First-principles data

r²SCAN ΔSCF on r²SCAN+rVV10 geometries gives a C atom (bonded to H, O and C) of intact adsorbed butanal on dried amorphous SiO2, with strained, exposed Si and 1.4 free OH per nm² (coverage 0.69 per nm²) (remark: not checked against measurements; one small patch, and a learned potential made the glass; the surface is metastable, as it has a lower form; at best metastable, as a reacted form is lower; less sure, as electrons probably drifted into a level that the hole pulls down) a core-level C 1s binding-energy shift (relative to C bonded to H, O and C in gaseous butanal) of 0.84 eV and a final-state (screening) part of the C 1s shift (relative to C bonded to H, O and C in gaseous butanal) of -2.04 eV.